ordered Cd<sub>0.5</sub>Zn<sub>0.5</sub>S<sub>0.5</sub>Se<sub>0.5</sub> (#156), neutral Cd antisite on the S site (CdS), cell size N<sub>atoms</sub> = 36
functional: HSEsol
theoretical gap between filled and empty levels: 0.000 eV
net spin moment of the cell: 2 μB
largest spin moment on one atom: 0.193 μB

molybdenite (molybdenum disulfide) (#194), neutral Mo-site vacancy (VMo), 24-atom simulation cell, +2% equibiaxial strain parallel to (0001)
functional: PBE+D3(BJ)
remark: doubtful: the moment doesn't fit the electron count, so bands are partly filled on this k-mesh
theoretical gap between filled and empty levels: 0.000 eV

In<sub>2</sub>GaAsSb<sub>2</sub> (#156), substitutional Al impurity at the In site (AlIn) (next to 3 As and 1 Sb), substitution level 1/8
functional: HSE06
theoretical gap between filled and empty levels: 0.074 eV

ordered Ge<sub>0.625</sub>Si<sub>0.375</sub> (#156), neutral O interstitial (O<sub>i</sub>), cell size N<sub>atoms</sub> = 48
functional: PBEsol
theoretical gap between filled and empty levels: 0.129 eV

SiGe (R3m), Ga substituting for Si (site 1 of 5), 20% Ga
functional: PBEsol
theoretical gap between filled and empty levels: 0.000 eV

YSc<sub>2</sub>AlN<sub>4</sub> (#8), substitutional C impurity at the N site (CN) (next to 1 Al, 4 Sc and 1 Y), substitution level 1/16
functional: PBEsol
theoretical gap between filled and empty levels: 0.000 eV

ordered W<sub>0.5</sub>Mo<sub>0.5</sub>STe (#187)
functional: PBE+rVV10L
theoretical gap between filled and empty levels: 0.000 eV

ordered In<sub>0.5</sub>Ga<sub>0.25</sub>Al<sub>0.25</sub>As (#25)
functional: PBE
theoretical gap between filled and empty levels: 0.054 eV

galena (lead sulfide), substitutional P impurity at the S site (PS), substitution level 1/16
functional: LDA
theoretical gap between filled and empty levels: 0.000 eV

Al<sub>2</sub>NP (#160), substitutional Se impurity at the P site (SeP), substitution level 1/7
functional: r2SCAN
theoretical gap between filled and empty levels: 0.000 eV

MgCd2ZnO4 (Pm), As substituting for O (next to 1 Cd, 1 Mg and 2 Zn), 25% As
functional: mBJ
theoretical gap between filled and empty levels: 0.000 eV

ordered Ge<sub>0.875</sub>Si<sub>0.125</sub> (#156), substitutional Al impurity at the Si site (AlSi), substitution level 1/4
functional: LDA
theoretical gap between filled and empty levels: 0.000 eV

Hg<sub>2</sub>ZnTe<sub>3</sub> (#8), substitutional Cd impurity at the Zn site (CdZn), substitution level 1/5
functional: revPBE+D3
theoretical gap between filled and empty levels: 0.059 eV

Pb<sub>3</sub>S<sub>2</sub>Se (#65), substitutional In impurity at the Pb site (InPb) (site 2 of 4), 16.7% In doping
functional: PBEsol
theoretical gap between filled and empty levels: 0.000 eV

ordered Sn<sub>0.25</sub>Si<sub>0.75</sub> (#115), substitutional In impurity at the Sn site (InSn), 25% In doping
functional: LDA
theoretical gap between filled and empty levels: 0.000 eV

BiSbS<sub>3</sub> (#8), substitutional Pb impurity at the Bi site (PbBi) (3-fold site), substitution level 1/6
functional: HSE03
theoretical gap between filled and empty levels: 0.176 eV
largest spin moment on one atom: 0.132 μB